Relaxed structures from a DFT study of these cases:
- bulk wurtzite Al0.75Y0.25N; ordered alloy with zigzag chains of the rarer cation, stress-free
- bulk AlB2-type ZrB2; stress-free
- a shorted capacitor of wurtzite Al0.75Y0.25N (0001) between B-ended ZrB2(0001) electrodes; 8 cation planes thick, ordered alloy with zigzag chains of the rarer cation, AlB2-type ZrB2 strained to fit the film, abrupt single-domain model

They can include metastable forms, forms that only their symmetry keeps from distorting, and reference structures, such as a clean host or a free molecule. Many lattices were held, and may come from another functional. Learned potentials proposed many of the starting structures, and made any amorphous part.

A periodic stack of film and electrode (24 Al, 32 B, 32 N, 8 Y and 12 Zr atoms), relaxed in r2SCAN+rVV10 with its third lattice vector free:
108
Lattice="6.4984 0 0 -3.4412 5.7344 0 -1.8665 2.7941 33.0079" pbc="T T T"
Al 3.285 0.008 0.001
Al -1.716 2.871 0.032
Al 1.552 2.896 0.001
N 1.52 3.076 1.845
N -0.011 5.627 1.845
N -1.708 2.874 1.923
N 2.983 5.689 2.101
Al 4.864 0.952 2.512
Al -0.084 3.848 2.499
Al 3.129 3.843 2.512
Y 1.739 1.042 2.647
N 4.609 1.055 4.371
N 3.1 3.568 4.37
N -0.134 3.818 4.446
N 1.643 0.984 4.916
Al 4.725 2.834 5.031
Al 1.504 2.871 5.138
Al -0.199 5.709 5.138
Y 2.837 5.6 5.215
N -1.689 2.883 6.998
N 1.575 3.165 6.968
N 0.095 5.632 6.968
N 3.012 5.705 7.484
Al -0.051 3.866 7.633
Al 4.881 0.998 7.729
Y 1.812 1.085 7.706
Al 3.18 3.833 7.728
N 4.617 1.088 9.556
N 3.135 3.559 9.555
N -0.119 3.825 9.576
N 1.689 1.011 10.004
Al -1.745 2.85 10.217
Al 1.524 2.873 10.285
Y 2.898 5.636 10.29
Al -0.186 5.723 10.285
N 1.561 3.155 12.114
N 0.079 5.622 12.114
N -1.683 2.887 12.155
N -3.476 5.71 12.599
Al 3.172 3.832 12.85
Al -0.056 3.863 12.796
Al 1.435 6.726 12.85
Y 1.829 1.095 12.884
N 3.108 3.528 14.676
N -0.137 3.814 14.745
N 1.137 6.813 14.675
N -1.758 6.741 15.18
Y 2.879 5.625 15.337
Al -1.784 2.827 15.38
Al 1.511 2.87 15.454
Al -0.195 5.713 15.453
N -1.73 2.86 17.332
N 1.529 3.123 17.292
N 0.039 5.611 17.29
N 2.944 5.664 17.548
Al -0.092 3.842 17.917
Y -1.739 6.751 17.948
Al 3.12 3.865 18.027
Al 1.44 6.667 18.027
B -0.182 1.848 20.3
B 3.062 1.854 20.323
B -0.22 3.783 20.255
B 3.018 3.775 20.288
B -1.908 4.722 20.302
B 1.34 4.718 20.302
B 1.297 6.643 20.288
B -1.953 6.646 20.439
Zr 1.417 2.821 22.001
Zr 4.672 2.818 21.983
Zr -0.298 5.68 22
Zr 2.943 5.68 22.001
B -0.23 3.778 23.735
B 3.02 3.777 23.738
B -1.905 4.724 23.723
B 1.344 4.722 23.728
B -1.951 6.644 23.747
B 1.298 6.646 23.739
B -3.624 7.588 23.722
B -0.375 7.589 23.722
Zr -1.832 2.817 25.467
Zr 1.417 2.819 25.474
Zr -3.553 5.684 25.475
Zr -0.302 5.684 25.474
B -0.237 3.773 27.229
B 3.02 3.773 27.227
B -1.904 4.718 27.186
B 1.344 4.72 27.193
B -1.952 6.644 27.23
B 1.294 6.648 27.229
B -3.628 7.59 27.187
B -0.372 7.591 27.185
Zr 1.418 2.806 29.018
Zr -3.542 5.687 29.011
Zr -0.312 5.687 29.017
Zr -1.831 2.815 29.061
B -1.905 4.727 30.411
B 1.348 4.724 30.37
B -3.619 7.583 30.412
B -0.385 7.584 30.404
B 2.977 3.836 30.844
B 1.332 6.575 30.844
B -0.176 3.811 30.887
B -1.944 6.646 30.86
N 2.782 3.919 32.385
N 1.313 6.371 32.387
N -0.051 3.885 32.473
N -1.965 6.636 32.452
Y 4.602 2.778 32.722
